DFT results

NdSmGeI2 (P3m1) / r2SCAN+rVV10 / shortest Sm–Ge distance: 2.96 Å / shortest Nd–Ge distance: 2.99 Å / shortest Sm–I distance: 3.20 Å / shortest Nd–I distance: 3.23 Å
CsRb2CaCl5 (Immm) / r2SCAN+rVV10 shifted to the HSE06 gap / n(0): 1.58 / high-frequency relative permittivity: 2.51 / RI at 589 nm: 1.60 / optical birefringence (λ → ∞): 0.011 / Δn at 589 nm: 0.011 / constringence: 48
YCoBC (P4/nmm, No. 129) / DFT-r2SCAN / optical absorption per unit volume of a small spherical particle in water between 400 and 700 nm: 19 μm²/μm³ / optical absorption per unit volume of a small spherical particle in water between 700 and 1350 nm: 6.5 μm²/μm³
NaBaP3O6N3H3 (C2/m, No. 12) / DFT-r2SCAN / second-order elastic constant C46: -0.4 GPa
HfTi2Al3 (Cmmm, No. 65) / DFT-r2SCAN / electric field gradient V_zz at Hf: 6.75 ×10²¹ V/m² / EFG asymmetry parameter η at the Hf site: 0.13 / magnitude of C_Q(Hf): 550 MHz / highest pure quadrupole resonance frequency of hafnium: 118 MHz / electric field gradient V_zz at Ti: 2.44 ×10²¹ V/m² / EFG asymmetry parameter η at the Ti site: 0.01
VMnGa (I4mm, No. 107) / DFT-r2SCAN / net magnetization: 0.32 μB/atom
MgNiIn (Fddd, No. 70) / DFT-r2SCAN / wavelength of the dip in R(λ): 510 nm / reflectance at the dip minimum: 51 %
(C2H10N2)(C4H2O4) (P-1, No. 2) / r2SCAN+rVV10 / n(C 2p) per atom summed over filled states: 2.6 / centre of gravity of the occupied C 2p states with respect to the top of the valence band: -4.96 eV / n(H 1s) per atom summed over filled states: 0.6 / centre of gravity of the occupied H 1s states with respect to the top of the valence band: -5.95 eV / n(O 2p) per atom summed over filled states: 4.7 / centre of gravity of the occupied O 2p states with respect to the top of the valence band: -2.39 eV
PtAuAl4 (P4/mmm, No. 123) / DFT-r2SCAN / mean atomic volume: 17.6 Å3/atom
NiSbSe (P213, No. 198) / DFT-HSE06 / calculated E_g^SOC: 0.00 eV
C9H11NO4S (P21) / DFT-HSE06 / calculated electronic band gap: 5.16 eV
CoNi4Zn (P4/mmm, No. 123) / r2SCAN+SOC / cobalt orbital moment m_orb for S ∥ c: 0.084 Bohr magnetons / orbital moment per Co atom (M ∥ a): 0.073 Bohr magnetons